Computed values

When BeCd4Se5 (I-4) is calculated with DFT (LDA), the ΔE_f is -0.59 eV atom⁻¹.
When the cubic perovskite BiBaO3 (110) surface is calculated with DFT (r2SCAN), the WF is 4.55 eV.
When Lu3C2Sb (P6_3/mmc) is calculated with DFT (r2SCAN), the volumetric mass density is 10.03 g cm⁻³, the E_hull (compound itself excluded from the hull) is 66 meV/atom, the cohesive energy is 5.81 eV atom⁻¹ and the total DOS at the Fermi energy is 0.44 per eV per atom.
We ran G0W0 from r2SCAN on CdMg2Te3 (Cc) and found that its theoretical G₀W₀ quasiparticle band gap is 3.26 eV.